* CH3CH2O adsorbed on Ir(111) precovered with 2.9 PF3 per nm², 1.03 nm² cell: optB88-vdW//rev-vdW-DF2 (remark: the same calculation in rev-vdW-DF2 missed its lab check on clean surfaces) formation energy (gas-phase references: CH₄, H₂O, H₂) 1.35 eV, adsorption energy penalty vs. the clean surface (positive = weaker binding) -0.05 eV